one tin atom on free-standing graphene with a six-atom hole (one ring) whose 6 rim atoms each carry one hydrogen atom by rev-vdW-DF2 on r2SCAN+rVV10 geometries (remark: the same calculation in r2SCAN+rVV10 missed its lab check) -> maximum binding energy over all sites, relative to the free atom (positive = bound) 1.39 eV, penetration transition-state energy vs. free atom 0.32 eV, most favorable site energy, adatom on the perfect sheet as reference -0.92 eV, ETS for penetration vs. adatom on the pristine sheet 0.79 eV
Mn/1T-PtSe2 monolayer with one upper-face Se monovacancy (one Mn atom, no substrate) by r2SCAN+rVV10 (remark: this method missed its lab check) -> maximum binding energy over all sites, relative to the free atom (positive = bound) 4.28 eV, formation energy at the most stable site, referenced to bulk Mn -0.82 eV, most favorable site energy, adatom on the perfect sheet as reference -2.21 eV